Crystal  Symmetry  Functional  Result
La2PSe  Pmmn  r2SCAN+rVV10  Se 4p-band center vs. EF (occupied states) -4.22 eV
Zn3Ga3Al  P63/m  DFT (r2SCAN)  main component Vzz of the EFG tensor at Zn -1.53 ×10²¹ V/m²; Zn-site field-gradient asymmetry parameter 0.84; magnitude of the Zn quadrupole coupling constant 4.51 MHz; highest zero-field quadrupole resonance frequency of the Zn nuclei 1.22 MHz; main component Vzz of the EFG tensor at Ga -1.26 ×10²¹ V/m²; Ga-site field-gradient asymmetry parameter 0.38
CaMg4Zn2  R-3m  DFT (r2SCAN)  main component Vzz of the EFG tensor at Ca -1.03 ×10²¹ V/m²; Ca-site field-gradient asymmetry parameter 0.00; magnitude of the Ca quadrupole coupling constant 1.02 MHz; highest zero-field quadrupole resonance frequency of the Ca nuclei 0.219 MHz; main component Vzz of the EFG tensor at Zn 2.53 ×10²¹ V/m²; Zn-site field-gradient asymmetry parameter 0.00
KRaBiO4  I4mm  DFT (r2SCAN)  VB1–VB2 splitting 0.00 eV